First-principles data

Task: estimate the HSE06+D3(BJ) result for Sb4Se4ICl3 (Cm).
Answer: hole conductivity effective mass (directional harmonic mean) 0.488 mₑ and energy relative to the composition-weighted average of SbSeCl and SbSeI in their R-3m forms 3.858 meV atom⁻¹

Q: What does PET-OMat-S (machine-learned potential) give for VPdS2 (P-6m2) (remark: without LO-TO splitting)?
A: The ω_max(Γ) is 500 cm^-1.

Task: estimate the DFT (r2SCAN) result for Nb2TiAu2 (I4/mmm) (on the lattice of Nb2VAu2).
Answer: electronic DOS in a window of about ±0.2 eV centered on the Fermi energy 0.845 states/eV per atom, intraband plasma frequency ω_p (isotropic average) 4.397 eV, ω_p (basal plane) 4.904 eV, intraband plasma energy for polarisation parallel to the c axis 3.146 eV, directionally averaged resistivity–mean free path product 10.39 10⁻¹⁶ Ω m² and bulk resistivity × MFP, basal plane 8.421 10⁻¹⁶ Ω m²

Q: What does DFT (LDA) give for Mn3ZnO4 (P-43m) (remark: not the ground state)?
A: The V/N is 12.4 Å³/atom.

Task: estimate the DFT (PBEsol) result for YSH (P6_3/mmc) (biaxially strained by +2% in the (11-20) plane).
Answer: strain-induced change in total energy 7.579 meV atom⁻¹ and mean in-plane stress (negative in compression) 4.016 GPa

Task: estimate the TM result for BaZnGa3 (I-4m2).
Answer: calculated E_g 0.00 eV

Q: What does DFT (r2SCAN) give for In7AlP8 (R3m)?
A: The E_form is -0.41 eV atom⁻¹.

Task: estimate the BLYP result for Cu2CdGeSe3Te (Cm) (remark: doubtful: it includes the strain energy of another functional's geometry).
Answer: E_form -0.30 eV atom⁻¹